DFT results

Q: What does PBEsol ΔSCF on r2SCAN+rVV10 geometries give for an O atom (bonded to C and Hf; one of 2 alike) of intact adsorbed Hf(OtBu)4 on bare Cu(111) (coverage 0.67 per nm²) (remark: not checked against measurements)?
A: The core-level O 1s binding-energy shift (relative to O bonded to C and Hf in gaseous Hf(OtBu)4, after adding the adsorbate-free surface's work function) is -0.36 eV.

Q: What does DD-r2SCAN give for C on O's site next to Sn on Hf's site in monoclinic HfO2 in P21/c (on the O site with 3 Hf neighbours at a mean 2.08 Å, net spin 2 μB at charge 0 and 1 μB at charge -1, in a metastable form at charge -1) (remark: one charge is never the lowest (negative U); the spin is unsure; the host also self-traps holes; such barriers missed their lab check, and real ones can be far lower)?
A: The E$_b$,p (classical, CC diagram, q = -1 before capture) is 1.93 eV and the Marcus hole-capture barrier, q = -1 is 1.53 eV.

Q: What does rev-vdW-DF2 on r2SCAN+rVV10 geometries give for one NO molecule in glassy SiO$_2$ of low density (at one cell's bottleneck, centred 3.23 Å from the nearest atom of the undisturbed glass, closest contact N to O 3.22 Å) (remark: not checked against measurements; the glass is a bond-switching model; the search can miss sites where the gas takes an electron or reacts; the top is approximate, as no saddle converged)?
A: The permeation activation energy E$_P$ (maximum along the most favorable pathway through the glass, measured from the free gas) is -0.18 eV and the diffusion barrier (highest point on the lowest-barrier path through the glass, relative to the lowest-energy site) is 0.08 eV.

Task: estimate the optB86b-vdW result for a bilayer of α-In2Se3-type In2Te3 (fourfold side down) sliding from AbBcA BcCaB to AbBcA CaAbC stacking (sites lettered from the bottom, anions in capitals) (remark: not checked against measurements; rough, as the gap is nearly or fully closed; a layer's own planes slip at some shifts, so it may keep its form only by symmetry; sensitive to the choice of valence shells).
Answer: interlayer binding energy (in AbBcA BcCaB stacking) 20.61 meV/Å²